## Ag2InGaO4 (P312, No. 149)
DFT-r2SCAN results
onset of the high-absorption region (α ≥ 10/μm): 3.388 eV
R(589 nm): 17.70 %
RI at 589 nm: 2.453
k (589 nm): 0.007
RI at 193 nm: 1.272
k (193 nm): 0.837

## InGaAl3P5 (R3m, No. 160), +3.6% equibiaxial strain in (0001)
DFT-PBEsol results
harmonic mean of the directional hole effective masses: 0.326 m0
elastic strain energy: 28.04 meV/atom
mean in-plane stress σ_∥ (positive = tensile): 5.600 GPa

## Sc2VAsO8 (Amm2, No. 38)
DFT-PBEsol results
theoretical smallest direct gap: 3.134 eV

## LaCe2Fe3Ge9 (Fmm2)
DFT-HSE06 results
theoretical band gap: 0.00 eV

## CaCd5As4 (P-3m1, No. 164)
BLYP results
density of states N(E) averaged over approximately E_F ± 0.2 eV: 0.188 states/eV per atom

## MgLaAu2Zn2 (C2/m, No. 12)
HISS results
theoretical band gap: 0.00 eV

## Hf6CoSe2 (P-62m, No. 189)
DFT-HSE06 results
remark: doubtful: it includes the strain energy of another functional's geometry
heat of formation: -0.59 eV/atom

## NaCu2VS4 (P-42m, No. 111)
DFT-r2SCAN results
electron effective mass m*: 2.93 m0

## Ni2CuZn (Fm-3m, No. 225)
PET-OMat-S (machine-learned potential) results
heat of formation: -0.12 eV/atom

## CS2 (Pa-3)
r2SCAN+D3(BJ) results
single-crystal elastic constant C44: 4.12 GPa
Poisson's ratio (Voigt–Reuss–Hill average): 0.296

## W2CoAg (Pmm2, No. 25), at 6 gigapascals
EAM (force field) results
cell volume per atom: 15.5 Å3/atom

## W3Cr2 (P4/mmm, No. 123)
DFT-PBEsol results
density of states N(E) averaged over approximately E_F ± 0.2 eV: 0.603 states/eV per atom

## AgCdPS4 (I-4, No. 82)
DFT-r2SCAN results
harmonic mean of the directional hole effective masses: 0.786 m0
G_VRH: 10.43 GPa
Hill-averaged Young's modulus: 28.48 GPa
single-crystal elastic constant C11: 45.40 GPa
single-crystal elastic constant C12: 23.33 GPa

## ScZrTaO6 (P42nm), +0.75% shear strain between [001] and [110]
MACE-MPA-0 (machine-learned potential) results
elastic strain energy: 0.190 meV/atom
σ_shear: 0.647 GPa

## Mn4IrPdNi2 (Cmmm, No. 65), at 10 gigapascals
DFT-PBEsol results
density of states N(E) averaged over approximately E_F ± 0.2 eV: 1.345 states/eV per atom
spin polarization P close to the Fermi level: 14.08 %
maximum local spin moment: 1.119 μB

## Fe3Ni4 (R3, No. 146)
DFT-r2SCAN results
spin polarization P close to the Fermi level: -66.65 %
maximum local spin moment: 3.021 μB

## Cd3BeTe4 (R3m, No. 160)
mBJ results
harmonic mean of the directional hole effective masses: 0.337 m0

## C2H2N2O (Pnma, No. 62), at 2 gigapascals
rVV10 results
remark: doubtful: it relaxed to a cell whose proportions differ from the given one's by over 8%
cell volume per atom: 9.7 Å3/atom

## SrAu2SnSe4 (I222, No. 23)
MACE-MPA-0 (machine-learned potential) results
remark: doubtful: it relaxed to a cell whose proportions differ from the given one's by over 8%; without LO-TO splitting
ω_max(Γ): 212 cm-1

## LiScRhSb (F-43m, No. 216)
SevenNet-0 (machine-learned potential) results
heat of formation: -0.83 eV/atom

## RuCo4Al5 (Cmmm, No. 65), -0.8% equibiaxial strain in (001)
DFT-r2SCAN results
density of states N(E) averaged over approximately E_F ± 0.2 eV: 0.255 states/eV per atom
elastic strain energy: 2.069 meV/atom
mean in-plane stress σ_∥ (positive = tensile): -3.324 GPa

## MgPd3 (P63/mmc, No. 194)
PET-OMat-S (machine-learned potential) results
single-crystal elastic constant C44: 27.44 GPa
Poisson's ratio (Voigt–Reuss–Hill average): 0.396
longitudinal sound speed in the polycrystalline material: 4.260 km s⁻¹
shear sound speed (polycrystalline): 1.767 km s⁻¹
θ_D from elastic constants: 237.9 K

## CAl4Br6O (R3m)
rVV10 results
ρ: 2.889 g/cc
average nearest-neighbour interatomic distance: 2.099 Å
cell parameter a: 12.80 Å
unit cell dimension c: 7.482 Å
average distance from the Br site to the atoms in its nearest-neighbour shell: 2.331 Å

## Ti2W2Cu3 (P3m1, No. 156)
EAM (force field) results
G_VRH: 61.88 GPa
Hill-averaged Young's modulus: 164.7 GPa
single-crystal elastic constant C11: 298.1 GPa
single-crystal elastic constant C12: 134.7 GPa
single-crystal elastic constant C13: 82.47 GPa
single-crystal elastic constant C33: 274.2 GPa